Within RPBE//rev-vdW-DF2, the reaction Rh(EtCp)(cod)* + O* → Rh(EtCp)* + cyclo[CH(O)CH2CH2CHCHCH2CH2CH]* on Rh(211) precovered with 7.9 O per nm² (1.78 nm² cell, cod: 1,5-cyclooctadiene) (remark: the layer rearranges into a higher form than its reference, and a lower one may exist; the barrier may be too high, as the path starts above the reactants' lowest state; only an estimate, as no saddle converged) is found to have an E<sub>a</sub> relative to separately adsorbed reactants of 2.51 eV.